Calculations on the (101) face of Y5CuGa4 (space group No. 123) (13.7 Å film) with PBEsol yield a specific surface energy of 1.40 J/m2.
With r2SCAN+rVV10, we obtain for the (110) face of CaAuAgIn (space group No. 216) (9.8 Å film) (remark: doubtful: it includes the strain energy of another functional's geometry) a specific surface energy of 0.88 J/m2.
With PBEsol, we obtain for the (100) surface of Zn2InAl2 (space group I4/mmm) (7.9 Å film) a specific surface energy of 0.95 J/m2.
Calculations on the (001) surface of NbGe (space group P213) (7.6 Å film) with r2SCAN+SOC yield a specific surface energy of 1.78 J/m2.
With PET-OMat-S (machine-learned potential), we obtain for the (001) face of scheelite europium orthovanadate (5.7 Å film) a specific surface energy of 0.45 J/m2.
With HISS+SOC, we obtain for the (100) face of Mg2HgZnS4 (space group No. 121) (5.7 Å film) (remark: doubtful: it includes the strain energy of another functional's geometry) a specific surface energy of 0.96 J/m2.
With LDA, we obtain for the (11-20) face of 2H-YCuO2 (8.8 Å film) (remark: doubtful: it includes the strain energy of another functional's geometry) a specific surface energy of 1.20 J/m2.
With optB86b-vdW, we obtain for the (110) face of ScZrNi2 (space group No. 225) (11.1 Å film) (remark: doubtful: it includes the strain energy of another functional's geometry) a specific surface energy of 1.63 J/m2.